{"compound": "baddeleyite-type hafnium oxide", "system": "sulfur–vacancy complex (S_O–v_O), charge -1, spin 1/2, on the O site with 3 Hf at a mean 2.08 Å and the O site with 3 Hf at a mean 2.08 Å, about C1 symmetry, nucleus: Hf with 6 O at 2.04 to 2.31 Å and 1 S at 2.40 Å, 4.46 Å from the atom with the most spin", "method": "PBEsol on HSE06 geometries", "remark": "hardly checked against measurements for such a metal; this charge is never the stable one; the orbital term is left out, and may be large; the isotropic part lacks core polarization", "A_iso(¹⁷⁷Hf) [MHz]": 25.9, "¹⁷⁷Hf dipolar HFC A_dip (A∥ = A_iso + 2A_dip) [MHz]": 1.56}